Formula, System, Functional, Vibrational frequency of P in the fixed host (lowest of three modes) [cm⁻¹], Vibrational frequency of P in the fixed host (middle of three modes) [cm⁻¹], Vibrational frequency of P in the fixed host (highest of three modes) [cm⁻¹]
atomic P at the Si-terminated tetragonal WSi2(112) surface, "phosphorus coverage of 1.2 nm⁻², most stable position", rev-vdW-DF2, 187, 304, 346